With HSE06-D3(BJ)//r2SCAN+rVV10, we obtain for the etch step (*As)2(*AsCl)GaCl → the surface without it + GaCl(g) (GaCl leaving; once the site has reacted with 1 Cl2) on (110) face of GaAs with no preadsorbed species (computational cell spanning 1.35 nm² in the surface plane) (remark: not checked against measurements) a reaction energy for infinitely separated products of 2.90 eV and a desorption energy of the gas-phase product of 1.22 eV.
With RPBE//rev-vdW-DF2, we obtain for the Al(C2H5)3I* → Al(C2H5)3* + I* step on a θ-CuAl2(101) slab with mixed Al/Cu termination (remark: this method puts whole depositions too far uphill) a surface reaction energy ΔE, each adsorbate in its own cell of -0.20 eV.
With rev-vdW-DF2, we obtain for C2H6* → C2H5* + H* on W(110) (remark: not checked against measurements) a surface reaction energy ΔE, each adsorbate in its own cell of -0.80 eV.
With r2SCAN+rVV10, we obtain for the ligand transfer F* + AlCl(CH3)2 → Cl* + AlF(CH3)2, which hands Cl to a top Zr atom (originally bonded to 5 F and 3 O; already with 2 Cl in place of as many F) on fluorinated (-111) facet of m-ZrO2 carrying 18.0 F per square nanometre (simulation cell with a 1.33 nm² cross-section parallel to the surface) (remark: not checked against measurements; the ligand ends on another atom; the starting surface has a lower form; the surface is metastable, as it has a lower form) an energy of reaction between the separated reactants and the separated products of 0.15 eV and a product desorption energy of 1.17 eV.
With r2SCAN+rVV10, we obtain for the reaction Si-O + H2S → Si-SH + H-O of one molecule with one Si-O bond in hydrogen-free a-SiOC containing 9 at.% carbon (Si42C10O64 cell) (scission of a representative 1.63 Å bond, with 4 O around the attacked silicon and 2 Si subtending 134° at the leaving oxygen) (remark: this method missed its lab check on reaction energies; the glass is a bond-switching model) a reaction energy relative to the gas-phase molecule and the pristine glass (negative = exothermic) of 1.53 eV.
With RPBE//rev-vdW-DF2, we obtain for the reaction Al(C2H5)2* + RuF5* → Al(C2H5)2F* + RuF4* on Al/Ru-terminated RuAl(110) (remark: this method puts whole depositions too far uphill) a surface reaction energy ΔE, each adsorbate in its own cell of -1.37 eV.
With RPBE//rev-vdW-DF2, we obtain for AlI2* + CuCl* → AlClI2* + Cu* on Al/Cu-terminated η2-CuAl(001) (b < c < a setting) (remark: this method puts whole depositions too far uphill) a surface reaction energy ΔE, each adsorbate in its own cell of 0.09 eV.
With RPBE//rev-vdW-DF2, we obtain for the H2O2* → OOH* + H* step on an Ir(111) slab with 2.5 Me-amd per nm² already adsorbed (1.61 nm² cell, Me-amd: N,N'-dimethylacetamidinate) (remark: not checked against measurements; an adsorbed state may be short-lived) a surface reaction energy ΔE, each adsorbate in its own cell of 0.24 eV.
Calculations on the elementary step *SiH2Cl → *SiHCl + *H over Sc/Si-terminated ScSi(010) (lattice parameters ordered c < a < b) with rev-vdW-DF2 (remark: not checked against measurements; a pose with a barely broken bond is lower) yield a surface reaction energy ΔE, each adsorbate in its own cell of 0.17 eV.
Calculations on the splitting of surface-bound NiCl2 into surface-bound NiCl and Cl on the Al/Ni-terminated (110) face of NiAl already carrying 12.8 adsorbed hydrogen atoms per square nanometer (0.94 nm² of surface per periodic cell) with r2SCAN+rVV10//rev-vdW-DF2 (remark: this method puts whole depositions too far uphill; the layer rearranges into a higher form than its reference, and a lower one may exist) yield a surface reaction energy ΔE, each adsorbate in its own cell of -0.22 eV.
Calculations on bond cleavage in adsorbed CH3CH2CH2CH yielding CH3CH2CH2C* + H* on the Mo/Si termination of tetragonal MoSi2(110) with r2SCAN+rVV10//rev-vdW-DF2 (remark: not checked against measurements) yield a surface reaction energy ΔE, each adsorbate in its own cell of -0.52 eV.
With rev-vdW-DF2, we obtain for cyclo[CCCHCH2CHCCHCH]_ad → CCHCH2CHCCHCHC_ad on the (111) surface of Pt (remark: not checked against measurements) a surface reaction energy ΔE, each adsorbate in its own cell of -0.67 eV.
With rev-vdW-DF2, we obtain for the reaction Rh(C2H4)2(acac)* → Rh(C2H4)(acac)* + C2H4* on Rh(100) (acac: acetylacetonate) (remark: this method puts whole depositions too far uphill) a surface reaction energy ΔE, each adsorbate in its own cell of -0.91 eV.
Calculations on the etch step (*N)2SiF2 + HF(g) + HF(g) → (*N)SiF3 + *NH + HF(g) (HF breaking the Si-N back bond, with a second HF as the proton's relay; once the site has reacted with 1 HF; the site also has a dative bond to *NH2) on F/NH-terminated β-Si3N4(0001) (6.0 F/nm², 6.0 NH/nm²) (computational cell spanning 1.50 nm² in the surface plane) with HSE06-D3(BJ)//r2SCAN+rVV10 (remark: not checked against measurements; other bonds change too) yield a net energy change from isolated reactants to isolated products of -1.44 eV, a ΔE_rxn (separated reactants → separated products, best site found) of -1.49 eV, an E(adsorbed products) − E(separated reactants) of -1.74 eV and a desorption energy of the gas-phase product of 0.30 eV.
Calculations on the reaction H* + H* → H2(g) (recombinative desorption; both atoms leave one Si atom) with both atoms from the first of two neighbouring top atoms that aren't dimerised (SiH-H and SiH-H) on Si(001)-(2×1)-H surface with the in-plane lattice strained −1.5% from its unstrained value (cell cross-section 2.29 nm² parallel to the surface) with ωB97M-V//r2SCAN+rVV10 (remark: not checked against measurements) yield a ΔE_rxn (adsorbed products, before desorption) of 2.04 eV.
Calculations on the reaction SnH3* + H* → SnH2* + H2(g) (elimination from an adsorbed fragment; the group's H leaves with the other site's H) at the two atoms of one dimer (Ge-SnH3 and Ge-H) on hydrogen-passivated (2×1) reconstruction of the germanium (001) surface, outside the reaction site (cell cross-section 2.56 nm² parallel to the surface) with HSE06-D3(BJ)//r2SCAN+rVV10 (remark: not checked against measurements) yield a reaction energy to separated products at the most favorable site found of 0.90 eV.